PBE0-D3(BJ)//ωB97X-D3(BJ) run on gaseous TeCl(NHtBu), name: (tert-butylamido)chlorotellurium (remark: not checked against measurements; the ion is at best metastable) finished: IP_ad = 7.69 eV
B2GP-PLYP-D3(BJ)//ωB97X-D3(BJ) run on gaseous Te(NH2)(NHtBu), name: amido(tert-butylamido)tellurium (remark: not checked against measurements; the ion is at best metastable) finished: IP_ad = 7.16 eV
ωB97M-V//ωB97X-D3(BJ) run on gaseous CrO(OH)(OtBu), name: (tert-butoxo)(hydroxo)oxochromium (remark: not checked against measurements) finished: IP_ad = 8.67 eV
CCSD(T)//ωB97X-D3(BJ) run on gaseous Fe(CO)5, name: pentacarbonyliron (remark: a large triples correction) finished: IP_ad = 7.95 eV
B2GP-PLYP-D3(BJ)//ωB97X-D3(BJ) run on gaseous SbCl2(NEtMe), name: dichloro(ethylmethylamido)antimony (remark: not checked against measurements; the ion is at best metastable) finished: IP_ad = 8.04 eV
CCSD(T)//ωB97X-D3(BJ) run on gaseous SbH2(NEt2), name: (diethylamido)dihydridoantimony (remark: not checked against measurements; the ion is at best metastable) finished: IP_ad = 7.46 eV, EA_ad = -0.21 eV, vertical electron detachment energy of the anion = 0.97 eV
PBE0-D3(BJ)//ωB97X-D3(BJ) run on gaseous CrO2(OiPr)2, name: diisopropoxodioxochromium (remark: not checked against measurements; the double hybrid and the other functionals disagree; the ion is at best metastable) finished: IP_ad = 9.41 eV
B2GP-PLYP-D3(BJ)//ωB97X-D3(BJ) run on gaseous CrO2H(NMe2), name: (dimethylamido)hydridodioxochromium (remark: not checked against measurements; the double hybrid and the other functionals disagree) finished: adiabatic IE with rearrangement upon ionization = 8.62 eV, electron affinity (vertical) = 0.20 eV
ωB97M-V//ωB97X-D3(BJ) run on gaseous Hf(NiPr2)(OMe)2, name: (diisopropylamido)dimethoxohafnium (remark: not checked against measurements) finished: adiabatic IE with rearrangement upon ionization = 5.26 eV